According to r²SCAN+U, Cr2NbO6 (P-42_1m) (remark: the magnetic order is undecided) has a total magnetic moment per atom of 0.56 μB per atom.
At the DFT-r2SCAN level, Sr2Y2CP2 (P4mm) shows a mass density of 3.52 g cm⁻³, a signed distance to the hull of all other phases (positive above) of 29 meV per atom, an E_coh per atom of 4.85 eV atom⁻¹ and a density of states at the Fermi level of 0.15 per eV per atom.
According to r²SCAN+rVV10, ZnAl2GeSe6 (P2) has a ΔEf of -0.76 eV atom⁻¹.
According to DFT-r2SCAN, Cu2RhTiO6 (P-1) has a volume of 10.4 A^3/atom.